According to BLYP, Ru2Ir5Co5 in P3m1, no. 156 has an electronic density of states near the Fermi level (within about 0.4 eV) of 1.217 states/eV per atom, a spin polarization P close to the Fermi level of -3.50 % and a largest atomic spin magnetic moment of 1.498 μB.

At the r2SCAN+rVV10 level, W3AlMo2N6 in Cm shows an electronic density of states near the Fermi level (within about 0.4 eV) of 0.300 states/eV per atom.

At the DFT-PBE level, GeSi6C in Pm, no. 6 shows an electronic density of states near the Fermi level (within about 0.4 eV) of 0.102 states/eV per atom.

At the r2SCAN+SOC level, Pt substituting for Os in LuOs3B2 in P6/mmm (1 in 18) shows an electronic density of states near the Fermi level (within about 0.4 eV) of 0.509 states/eV per atom.

At the SCAN level, a Sn-for-Bi substitution in CdGeBi2 in P-4m2, no. 115 (with 12.5% tin) shows an electronic density of states near the Fermi level (within about 0.4 eV) of 0.398 states/eV per atom.

At the DFT-PBE level, hexagonal FeTe in P6_3/mmc, no. 194 shows an electronic density of states near the Fermi level (within about 0.4 eV) of 0.986 states/eV per atom, a spin polarization P close to the Fermi level of -33.53 % and a largest atomic spin magnetic moment of 1.909 μB. As measured, FeTe (P4/nmm) has an ordered moment of 2 μB (for Fe, approximate value, slight excess Fe, neutron diffraction).

At the PBE+D3 level, rock-salt InN in Fm-3m, no. 225 shows an electronic density of states near the Fermi level (within about 0.4 eV) of 0.031 states/eV per atom.

According to DFT-PBEsol, a Ga-for-Sb substitution in BaPtSb in P-6m2, no. 187 (1-in-8 replacement) has an electronic density of states near the Fermi level (within about 0.4 eV) of 0.577 states/eV per atom.

According to DFT-PBE, Ru in Cmcm has an electronic density of states near the Fermi level (within about 0.4 eV) of 0.799 states/eV per atom.

At the DFT-PBE level, W substituting for Mo in C15 ZrMo2 in Fd-3m (1 in 16) shows an electronic density of states near the Fermi level (within about 0.4 eV) of 0.610 states/eV per atom.

According to TPSS, a Sc substitutional (11-fold site) in ω-Ti (with 11.1% scandium) has an electronic density of states near the Fermi level (within about 0.4 eV) of 1.160 states/eV per atom.

According to DFT (r2SCAN), a Bi-for-Sn substitution in CdSnSb2 in R3m, no. 160 (1-in-7 replacement) has an electronic density of states near the Fermi level (within about 0.4 eV) of 0.217 states/eV per atom.

At the DFT-PBEsol level, Ti substituting for W in W2C in P-31m (16.7% Ti) shows an electronic density of states near the Fermi level (within about 0.4 eV) of 0.434 states/eV per atom.

According to revPBE, TaTiAl8 in P2/m, no. 10 has an electronic density of states near the Fermi level (within about 0.4 eV) of 0.531 states/eV per atom.

At the DFT-PBEsol level, Pt3Au2Ag in Amm2 shows an electronic density of states near the Fermi level (within about 0.4 eV) of 0.538 states/eV per atom.

According to LAK, Ta3AlCN3 in Pmm2, no. 25 has an electronic density of states near the Fermi level (within about 0.4 eV) of 0.264 states/eV per atom.

At the DFT (LDA) level, a Mg-for-Li substitution in NiCu2Li in P4/mmm, no. 123 (1-in-8 replacement) shows an electronic density of states near the Fermi level (within about 0.4 eV) of 0.430 states/eV per atom.

At the DFT (r2SCAN) level, a neutral Mn-on-Au antisite in AuMn in Pm-3m (32-atom cell) shows an electronic density of states near the Fermi level (within about 0.4 eV) of 0.486 states/eV per atom, a spin polarization P close to the Fermi level of -8.65 %, a net spin magnetization integrated over the cell of 4.38 μB and a largest atomic spin magnetic moment of 4.108 μB.

At the DFT (r2SCAN) level, Rb substituting for Cs in CsTaTe3 in P63/mmc (1 in 6) (remark: doubtful: the cells may differ in a second way, such as a distortion that only some of them made, so their differences needn't come from the stated change) shows an electronic density of states near the Fermi level (within about 0.4 eV) of 0.333 states/eV per atom.

At the DFT-PBEsol level, a Ge-for-Si substitution (next to 6 Co, 1 Ru and 6 Si) in Co3RuSi4 in R3, no. 146 (1-in-16 replacement) shows an electronic density of states near the Fermi level (within about 0.4 eV) of 0.518 states/eV per atom, a spin polarization P close to the Fermi level of -23.54 %, a net spin magnetization integrated over the cell of 3.386 μB and a largest atomic spin magnetic moment of 0.279 μB.

According to PW91, an Au-for-Cu substitution in Cu2Al3 in R-3m, no. 166 (with 25% gold) has an electronic density of states near the Fermi level (within about 0.4 eV) of 0.306 states/eV per atom.

According to r2SCAN+D3(BJ), a neutral Pt-on-Zr antisite (site 1 of 3) in Zr3PtS4Te4 in Pm, no. 6 (supercell size: 24 atoms) has an electronic density of states near the Fermi level (within about 0.4 eV) of 0.173 states/eV per atom.

At the DFT (r2SCAN) level, WRuN2 in P3m1, no. 156 shows an electronic density of states near the Fermi level (within about 0.4 eV) of 0.484 states/eV per atom.

At the DFT-PBE level, a neutral W-on-Al antisite in TaNb2W4Al in P4/mmm, no. 123 (supercell size: 32 atoms) shows an electronic density of states near the Fermi level (within about 0.4 eV) of 0.819 states/eV per atom.